Computed values

With PBEsol ΔSCF on r2SCAN+rVV10 geometries, we obtain for a surface O atom (bonded to Si, and to Hf of the adsorbate; 0.9 Å below the adsorbate-free surface's top heavy atom; one of 3 alike) beside reacted Hf(NEtMe)4 (split into C6H16HfN2 (on O and Si) and 2 × C3H8N (on Si)) on dehydrated amorphous SiO2 surface exposing strained silicon atoms and bearing 1.4 free OH groups per square nanometer (coverage 0.69 per nm²) (remark: its lab check passed, but had no case like this; one small patch, and a learned potential made the glass; the surface is metastable, as it has a lower form; other products may be lower) an O 1s binding energy (referenced to the vacuum level of the adsorbate-free surface, calibrated to one measured line) of 536.37 eV and a ΔEB(O 1s) relative to the substrate line of -1.81 eV.

Calculations on the surface reaction O3* → O2* + O* over Rh(111) in the presence of 1.9 adsorbed acac groups per nm² (1.57 nm² cell, acac: acetylacetonate) with harmonic transition-state theory on RPBE//rev-vdW-DF2 (remark: the layer rearranges into a higher form than its reference, and a lower one may exist; no saddle, as the path falls straight to the products; may be too fast, as any rise to the separated fragments isn't counted; a reactant or product has no intact minimum) yield a log10 of the backward rate constant in site⁻¹ s⁻¹ at 300 °C and unit coverages of -5.4.